Compound; Case; Method; Remark; H2O coverage [H2O per nm²]
(-201) surface of β (C2/m) Ga2O3; with water at a chemical potential of -1.0 eV from a free molecule's energy at 0 K, lowest termination found; r²SCAN+rVV10; not checked against measurements; 8.9